Calculated properties

crystal; space group; case; method; remark; result
cobalt tin fluoride (CoSnF6); I4/m; collinear AFM, moments changing sign from one (001) plane to the next; vdW-DF-cx; -; highest spin magnetic moment among all atomic sites 2.619 μ_B
lead zinc sulfide (Pb3ZnS4); P-43m; -; HLE16; -; calculated electronic band gap 1.43 eV
lanthanum aluminum selenide (LaAlSe2); Cm; -; DFT-HSE06; -; mean atomic volume 24.7 Å3/atom
Sr2CuSb2O8; C2/m; on the lattice of Sr2CuP2O8; DFT-PBEsol; doubtful: two programs disagree under PBEsol; net magnetic moment μ 0.08 Bohr magnetons per atom
FePbTeO6; P-31c; -; DFT-PBEsol; -; mean atomic volume 13.3 Å3/atom
manganese vanadium boride (MnV2B4); Immm; -; r2SCAN+rVV10; -; net magnetic moment μ 0.33 Bohr magnetons per atom
Mg2Hg2SSe3; R3m; uniaxial [1-100] strain of +1.5%, laterally clamped; DFT-HSE06; -; calculated electronic band gap 0.89 eV
In3Ag2Co2Sb3; P3m1; -; DFT-r2SCAN; -; mean atomic volume 21.3 Å3/atom
KLiZnO2; C2/m; +1.2% uniaxial strain along [001]; DFT-HSE06; -; calculated electronic band gap 3.94 eV
CaNb2In4; I4/mmm; -; PET-OMat-S (machine-learned potential); -; "Voigt–Reuss–Hill shear modulus 43.11 GPa; Hill Young's modulus E_H 109.0 GPa; elastic modulus C11 122.4 GPa; elastic modulus C12 69.37 GPa; elastic modulus C13 40.36 GPa; elastic modulus C33 148.2 GPa"
PF3 (trifluorophosphine); Ama2; -1.5% (100) biaxial strain; LC-ωPBE; -; calculated electronic band gap 13.09 eV
La-Nd-Ag compound La2NdAg; I4/mmm; -; DFT-PBEsol; -; net magnetic moment μ 1.04 Bohr magnetons per atom
Mn-Co-Pt-Ni compound MnCo2PtNi4; P4/mmm; -; SevenNet-0 (machine-learned potential); -; mean atomic volume 11.8 Å3/atom
Pd-Ni-Cd compound Pd3Ni3Cd2; Pmmm; -; DFT-PBEsol; -; "mean density of states in a window of roughly ±0.2 eV centred on E_F 1.029 states/eV per atom; spin polarization around the Fermi energy -48.10 %; Voigt–Reuss–Hill shear modulus 52.70 GPa; Hill Young's modulus E_H 143.1 GPa; highest spin magnetic moment among all atomic sites 0.526 μ_B; ν_H 0.358"
Mg-Ta-Pt compound MgTaPt2; Fm-3m; -; vdW-DF3-opt2; -; mean atomic volume 16.3 Å3/atom
La-Rh-Pt-Sn compound La2RhPt3Sn4; P-4m2; -; BLYP; -; mean atomic volume 24.5 Å3/atom